Formula, Symmetry, Case, Functional, Volume [Å³/atom]
Zr3Si3P8, "P-6, No. 174", 20 GPa, PET-OMat-S (machine-learned potential), 14.9
MgAl, R-3m, +0.5% uniaxial strain along [1-100], PBEsol, 19.2
CsGeI2Br, "C2, No. 5", -, PET-OMat-S (machine-learned potential), 40.9
Ga2B3P5, "Imm2, No. 44", -, PBEsol, 14.5